First-principles data

Crystal, Case, Theory, Remark, Decadic logarithm of the uptake rate ratio r(Ru(0001))/r(Si3N4) at 150 °C, Decadic logarithm of the uptake rate ratio r(Ru(0001))/r(Si3N4) at 250 °C, Decadic logarithm of the uptake rate ratio r(Ru(0001))/r(Si3N4) at 350 °C
bare Ru(0001) versus amorphous Si3N4 with 4.3 NH2 and 4.3 NH per nm², "initial uptake of tricarbonyl(2,3-dimethylbutadiene)ruthenium after the inhibitor acetylacetone (enol) (100 Pa; a layer with a one-molecule gap in each cell wherever it stays), precursor at 10 Pa", transition-state theory on rev-vdW-DF2//r2SCAN+rVV10 (no better than guessing on published processes), "this method missed its lab check on sticking probabilities; first steps on ideal surfaces, not a film's selectivity; one patch of a glass that a learned potential made; the slab has a lower form; this approach missed its lab check on selectivity; uptake on Ru(0001) may be too high", 17.5, 15.0, 13.3